First-principles data

Crystal, Symmetry, Case, Method, Remark, Result
wurtzite AlN with Ca on 16.7% of the cation sites and Hf on 16.7% of the cation sites, -, "(0001) film at 0% biaxial strain, one quasi-random Al32Ca8Hf8N48 cell, single domain", r2SCAN+rVV10, not checked against measurements, C11 274 GPa; C12 132 GPa; C13 116 GPa; C33 224 GPa; C44 83 GPa
clean (110) surface of tungsten, -, "O atom (bonded to C, and to 2 W of the surface) of intact adsorbed EtCOOH, coverage = 0.88/nm2", r2SCAN+rVV10, -, O–C bond length 1.45 Å; shortest O–W bond length to the surface 2.11 Å; max. O-W bond length (adsorbate-substrate) 2.17 Å; vertical distance above the highest heavy atom of the adsorbate-free surface 1.6 Å
second transition state in the aqueous cleavage of the Si-Si bond of SiH(OH)-SiH2 in the ring SiH(OH)(SiH2)3 (a cluster model of amorphous silicon) by HF, -, "3 further explicit waters, etchant at 1 mol/L, associative path; at this point: Si-Si breaks", ωB97M-V/SMD//B3LYP-D4, -, Wiberg index of the scissile Si–Si bond to the leaving group 0.36; intrinsic atomic orbital partial charge on the central silicon atom 1.12 e; intrinsic atomic orbital (IAO) charge of the departing silicon -0.25 e
dissociation of Al(N(CH3)2)F* into AlF* and N(CH3)2* on Al/Ni-terminated NiAl(110), -, -, r2SCAN+rVV10//rev-vdW-DF2, this method puts whole depositions too far uphill, energy of reaction with all species adsorbed separately 0.94 eV
gas-phase reaction Ir(Me-amd)(CO)2 + H2 → IrH(CO)2 + HMe-amd, -, "Me-amd: N,N'-dimethylacetamidinato", PBE0-D3(BJ), not checked against measurements, "heat of reaction at 298 K (ΔH, negative if exothermic) 167.6 kJ/mol; reaction entropy change at 298 K, 1 bar 69 J/(mol K)"
w-GaN:B with B at 16.7% of cation sites, -, "biaxially strained (-1%) (0001) film, single Ga40B8N48 SQS, coherent polarization reversal through the layered hexagonal phase", DFT-r2SCAN, the same calculation in r2SCAN+rVV10 missed its lab check; real films switch at far lower fields, "intrinsic coercive field from the maximum slope of the switching path, forward 40.4 MV/cm; theoretical intrinsic coercivity from the steepest slope of the polarization-reversal path, backward 38.3 MV/cm"
OH-terminated α-Al2O3(0001) with 15.3 bridging OH nm⁻², -, "band of the antisymmetric C-H stretch of CH3 bonded to Si (6 modes per cell) at the reacting site after the step O-H* + SiMe3(NMe2) → O-SiMe3* + HNMe2, 1.4 nm² per periodic cell", r2SCAN+rVV10, such values missed their lab check in r2SCAN+rVV10; the product may have lower forms, "lowest harmonic normal-mode frequency within the band 3071 1/cm; highest harmonic frequency in the band 3122 1/cm; vibrational wavenumber (harmonic, probing field normal to the surface) 3083 1/cm; harmonic wavenumber ν̃ probed by an in-plane electric field 3089 1/cm"
SiO2/relaxed Si0.5Ge0.5(001), -, "Si atom (bonded to 1 O at 1.66 Å, 2 Si at 2.38 to 2.44 Å and 1 Ge at 2.40 Å; 0.7 Å into the Si0.5Ge0.5 from the interface) in a stack", PBEsol ΔSCF on HSE06 geometries, atoms' shifts narrowly missed their lab check; one small model of the interface; the alloy is an ordered stand-in; the frozen core made Si's shifts 12% too large in test molecules, "EB − ⟨EB⟩ for Si 2p (average taken inside the Si0.5Ge0.5) 0.83 eV; Si 2p XPS shift (initial-state part, referenced to the average peak position inside the Si0.5Ge0.5) 0.53 eV; final-state (relaxation) component of the Si 2p chemical shift referenced to the mean peak position inside the Si0.5Ge0.5 0.30 eV"
4H-SiC, P63mc, "Ga on C's site, on the 2b site with 4 Si neighbours at a mean 1.88 Å", DFT-r2SCAN, "this charge state isn't settled; may be far off, from a poor partition", gallium Bader net charge at a total defect charge of +2 -0.41 e; gallium Bader net charge at a total defect charge of +1 -0.77 e
gas-phase reaction GaH2(NH2) → GaH(NH2) + H, -, -, a collision-limit estimate on CCSD(T)//PBE0-D3(BJ), not checked against measurements, "log10(k∞,max/s⁻¹) at 200 °C -21.2; log10(k∞,max/s⁻¹) at 300 °C -14.5; log10(k∞,max/s⁻¹) at 400 °C -9.8"
polar orthorhombic (Pca21) ZrO2 with V on 12.5% of the cation sites and compensating vacancies on 3.12% of the cation sites, -, "stress-free, one quasi-random Zr27V4O64 cell, single domain, axis 1 the long one and 3 along the polarization as counted from fluorite", r2SCAN+rVV10, not checked against measurements, e33 piezoelectric coefficient -1.43 C m⁻²; e31 piezoelectric coefficient -1.46 C m⁻²; e32 piezoelectric coefficient -1.87 C m⁻²; e15 piezoelectric coefficient -0.25 C m⁻²; e24 piezoelectric coefficient 0.88 C m⁻²
Li vacancy on the Al/Li-terminated (110) surface of L1_2 Al3Li, -, lowest-energy displacement pattern found for the top atoms in the termination's own unit cell, PBEsol + transition-state theory with r2SCAN vibrations, the same calculation in r2SCAN missed its lab check on pure metals' adatoms; this form of the face wouldn't be stable in equilibrium, "log10 D of the defect itself, not weighted by its concentration, in cm²/s at 300 °C along [001] -5.1; log10 of the mass-transfer surface diffusivity δs·Ds in cm^3/s along [001] at 100 °C, stoichiometric composition -21.9; log10 of the mass-transfer surface diffusivity δs·Ds in cm^3/s along [001] at 300 °C, stoichiometric composition -17.6; log10 of the mass-transfer surface diffusivity δs·Ds in cm^3/s along [001] at 400 °C, stoichiometric composition -16.4"